| Formula | Space group | System | Functional | Remark | E$_{surf}$ [J/m2] |
|---|---|---|---|---|---|
| ZnCuPt$_2$ | R$\bar{3}$m | (11$\bar{2}$0) facet, 8.3-Å-thick slab | PBEsol | - | 1.96 |
| In$_2$RhMg | Cmcm | (0 0 1) facet, 16.8-Å-thick slab | LDA | doubtful: it includes the strain energy of another functional's geometry | 1.25 |
| PtCr | P4/mmm | (1 0 1) facet, 8.7-Å-thick slab | PBEsol | not the ground state; doubtful: the cells may be in different spin or electronic states, so their differences needn't come from the stated change | 2.20 |
| Zn$_4$Au$_3$Mg | C2/m | (0 1 0) facet, 9.1-Å-thick slab | r2SCAN+SOC | doubtful: it includes the strain energy of another functional's geometry | 1.18 |
| Sn$_6$Mn$_6$Hf | P6/mmm | (10$\bar{1}$1) facet, 8.2-Å-thick slab | r2SCAN | doubtful | 0.88 |
| Ga$_5$CuTi$_4$ | P4/m | (1 1 0) facet, 4.4-Å-thick slab | r2SCAN | - | 2.10 |
| Mo$_2$BC | Cmcm | (0 0 1) facet, 9.1-Å-thick slab | PBEsol | - | 3.34 |
| Al$_2$ZnAu$_2$La | P$\bar{3}$m1 | (11$\bar{2}$0) facet, 8.8-Å-thick slab | SevenNet-l3i5 (machine-learned potential) | - | 0.82 |
| NbTaGe | Pnma | (0 0 1) facet, 12.7-Å-thick slab | rev-vdW-DF2 | doubtful: it includes the strain energy of another functional's geometry | 2.40 |
| Ga$_2$Ca$_2$Sr | I4/mmm | (1 0 0) facet, 12.1-Å-thick slab | HSEsol | doubtful: it includes the strain energy of another functional's geometry | 0.57 |
| hexagonal Na3P | P63/mmc | (10-10) surface, 17.1 Å film | LDA | doubtful: it includes the strain energy of another functional's geometry | 0.86 |
| VTaNa$_2$Se$_4$ | P$\bar{6}$m2 | (11$\bar{2}$0) facet, 8.6-Å-thick slab | r2SCAN | - | 0.65 |
| LaCoC2 | Cc | (010) surface, 8.1 Å film | MACE-MPA-0 (machine-learned potential) | - | 1.29 |
| TaPt2Se3Te3 | Cm | (010) surface, 7.7 Å film | PBEsol | - | 0.61 |
| Y3Co2Ni | P4/mmm | (110) surface, 4.7 Å film | r2SCAN+rVV10 | - | 1.45 |
| Ru5Rh | C2/m | (001) surface, 8.5 Å film | r2SCAN | - | 2.60 |
| PtRh$_2$Ru | P4mm | (1 1 0) facet, 5.7-Å-thick slab | MACE-MPA-0 (machine-learned potential) | - | 2.42 |
| Al$_4$Au$_3$Ca$_2$Si$_2$ | Cmmm | (1 1 0) facet, 12.2-Å-thick slab | PBEsol | - | 1.15 |
| Ba$_2$NF | R$\bar{3}$m | (10$\bar{1}$0) facet, 8.0-Å-thick slab | PBEsol | - | 0.67 |
| MoTi$_2$CrN$_4$ | P3m1 | (11$\bar{2}$0) facet, 7.0-Å-thick slab | HSE06 | doubtful: it includes the strain energy of another functional's geometry | 2.20 |
| Au$_4$Y | C2/m | (1 0 0) facet, 10.0-Å-thick slab | PET-OMAD-S (machine-learned potential) | - | 1.39 |
| Ga$_2$Pd$_2$PtRh | Pmc2$_1$ | (1 1 0) facet, 10.8-Å-thick slab | r2SCAN+SOC | doubtful: it includes the strain energy of another functional's geometry | 1.84 |
| InCuO$_3$ | R3m | (11$\bar{2}$0) facet, 6.8-Å-thick slab | HSE06 | doubtful: it includes the strain energy of another functional's geometry | 0.87 |
| Nb2VW | Fm-3m | (110) surface, 9.0 Å film | r2SCAN | - | 2.55 |